am-Ta2O5 with a surface OH concentration of 4.7 per nm², O atom (bonded to H and C, and to Ta of the surface) of intact adsorbed MeOH, coverage 0.79 per nm² | r2SCAN+rVV10 (remark: one small patch, and a learned potential made the glass; the surface is metastable, as it has a lower form) | O–H bond length 0.96 angstrom | O–C bond length 1.45 angstrom | O–Ta(surf) bond length 2.32 angstrom | perpendicular height above the outermost heavy atom of the adsorbate-free substrate -1.8 angstrom
bare Co(0001), O atom (bonded to 2 H, and to Co of the surface) of intact adsorbed H2O, coverage 1.19 per nm² | r2SCAN+rVV10 | O–H bond length 0.97 angstrom | O–Co(surf) bond length 2.17 angstrom | perpendicular height above the outermost heavy atom of the adsorbate-free substrate 2.3 angstrom
am-Al2O3 with a surface OH concentration of 7.2 per nm², surface O atom (bonded to H and 2 Al; donating an H bond to O; 2.5 Å below the adsorbate-free surface's top heavy atom) beside intact adsorbed Hf(OEt)4, coverage 0.45 per nm² | r2SCAN+rVV10 (remark: one small patch, and a learned potential made the glass; the surface is metastable, as it has a lower form; a bond of the surface opens) | O–H bond length 1.01 angstrom | O–Al bond length 1.80 angstrom | H-to-acceptor separation in the H bond donated to oxygen 1.66 angstrom
hydroxylated (0001) surface of wurtzite ZnO with 5.6 bridging OH groups per nm², surface O atom (bonded to H and 2 Zn; accepting an H bond from O; 0.1 Å above the adsorbate-free surface's top heavy atom) beside the adsorbed product of the step O-H* + Ta(NMe2)5 → O-Ta(NMe2)4* + HNMe2, coverage 0.92 per nm² | r2SCAN+rVV10 (remark: the slab has an unscreened polarization field; the product may have lower forms) | O–H bond length 0.96 angstrom | minimum O–Zn bond length 2.03 angstrom | maximum bond distance r_max(O–Zn) 2.10 angstrom | d(H···A) of the H-bond accepted from O 1.87 angstrom